DFT results

Within r2SCAN+rVV10, a Br atom (bonded to Si of the surface) of reacted HBr (split into Br (on Si) and H (on N)) on bare (10-10) β-Si$_3$N$_4$ (areal coverage of 0.76 per square nanometer) (remark: other products may be lower) is found to have a d(Br–Si_surf) of 2.21 angstrom and a vertical offset Δz from the highest non-H atom of the pre-adsorption surface of 2.6 angstrom.